First-principles data

With transition-state theory on r²SCAN+rVV10 (no better than guessing on published processes), we obtain for the initial uptake of Mo(C6H6)2 with no inhibitor on clean Mo(110) vs. hydroxylated m-ZrO2(-111) with 4.5 bridging OH/nm² (precursor at 10 Pa) (remark: this method missed its lab check on sticking probabilities; first steps on ideal surfaces, not a film's selectivity; this approach missed its lab check on selectivity; uptake on Mo(110) may be too high; uptake on ZrO2 is rough) a log10 of the uptake rate on Mo(110) over that on ZrO2 (150 °C) of 22.2, a log10 of the uptake rate on Mo(110) over that on ZrO2 (250 °C) of 18.8 and a log10 of the uptake rate on Mo(110) over that on ZrO2 (350 °C) of 16.4.